Calculated properties

When Sr2Ag (space group C2/m) is calculated with HSE06 hybrid DFT (remark: doubtful: it includes the strain energy of another functional's geometry), the formation energy is -0.2 eV/atom.
When V3Se4 (space group C2/m) is calculated with MS-PBEl (remark: doubtful: it includes the strain energy of another functional's geometry), the formation energy is -0.7 eV/atom.